Computed values

crystal  symmetry  case  method  remark  result
Si$_{0.5}$Ge$_{0.5}$(100)-(2×1) with the single dangling bond of every dimer atom passivated by H  -  band of the rock of CH3 bonded to N (mixed with the rock of CH3 bonded to C; the lower in wavenumber of 2 such; 6 modes per cell) at the reacting site after the step Si-H* + Hf(NEtMe)4 → Si-Hf(NEtMe)3* + HNEtMe, 1.2 nm² cell  PBEsol  one random arrangement of the alloy; the product may have lower forms  intensity-weighted ⟨ν̃_harm⟩ 1065 cm-1
indium gallium oxide (amorphous, 2 In per 1 Ga)  -  Ga atom (bonded to 4 O; to 5 O without the defect; 2.15 Å from the defect) at an O vacancy (charge +2; the missing O was bonded to 2 In and 2 Ga; nearest metals In at 2.1 Å, Ga at 2.2 Å, In at 2.2 Å, Ga at 2.5 Å and Ga at 3.7 Å)  r2SCAN  such values missed their lab check; a learned potential made the glass  ⁷¹Ga quadrupole coupling C_Q (eQV_zz/h) 19.4 MHz; EFG asymmetry parameter η 0.35
hydrogenated amorphous silicon carbide (SiC:H) with 42% H (modelled as Si40C44H60)  -  reaction Si-CH3 + HBr → Si-Br + CH4 of one molecule with one Si-CH3 bond, at one 1.87 Å bond picked for a low transition state, with the attacked Si bonded to 1 H and 3 C, and the leaving C to 3 H and 1 Si at angles of 107°, 112° and 114° to the bond  PBE0-D3(BJ) on r2SCAN+rVV10 geometries  not checked against measurements; the glass is a bond-switching model  ΔE(free molecule + empty glass → pre-reaction complex) -0.04 eV
interstitial H in amorphous Sn-Zn oxide (Sn:Zn = 1:2)  -  154-atom sample no. 4  DD-PBE0 + transition-state theory with r2SCAN prefactors  a learned potential made the glass; the activation energy is too high, to judge by measurements on In-Ga-Zn oxides  log₁₀ D$_q$ (cm² s⁻¹), q = +1, at 100 °C -15.7; log₁₀ D$_q$ (cm² s⁻¹), q = +1, at 200 °C -12.8; log₁₀ D$_q$ (cm² s⁻¹), q = +1, at 300 °C -11.0; log₁₀ D$_q$ (cm² s⁻¹), q = +1, at 400 °C -9.7
monoclinic zirconium dioxide  P2$_1$/c, no. 14  Sc–H complex ($\mathrm{Sc_{Zr}}$–$\mathrm{H_{i}}$), charge -1, spin 1/2, about C1 symmetry, nucleus: O with 4 Zr at 2.16 to 2.28 Å, 3.98 Å from the atom with the most spin  PBEsol on HSE06 geometries  this charge is never the stable one; the sign means little, as η is near 1  ¹⁷O nuclear quadrupole coupling e²Qq/h -0.50 MHz
gas-phase ion-pair formation e⁻ + CrO2(NMe2)2 → CrO(NMe2)2⁺ + O⁻ + e⁻  -  -  r2SCAN-D4//ωB97X-D3(BJ)  not checked against measurements; the double hybrid and the other functionals disagree  thermochemical threshold at 0 K 10.77 eV
clean Rh(111)  -  surface Rh atom (bonded to 9 Rh, and to C and Co of the adsorbate; 0.2 Å above the adsorbate-free surface's top heavy atom; one of 2 alike) beside intact adsorbed CoCp2, coverage 1.01 per nm²  r2SCAN ΔSCF on r2SCAN+rVV10 geometries  its lab check passed, but had no case like this; partly dissociated, with a bond stretched by over 18%; includes a rearrangement of the slab  Rh 3d5/2 binding energy (referenced to the Fermi level, calibrated to one measured line) 307.00 eV; Rh 3d5/2 chemical shift referenced to the substrate's own Rh 3d5/2 line -0.22 eV; Rh 3d5/2 core-level shift excluding final-state screening, relative to the same line of the substrate -0.38 eV; core-hole screening contribution to the Rh 3d5/2 BE shift relative to the substrate signal 0.16 eV
GaN(10-10), with one NH2 on each top Ga and one H on each top N  -  Cl atom (bonded to Mo; Cl-Mo 2.56 Å) of intact adsorbed MoO2Cl2, coverage 1.01 per nm²  r2SCAN+rVV10  -  height along the surface normal, measured from the adsorbate-free slab's topmost heavy atom 1.4 Å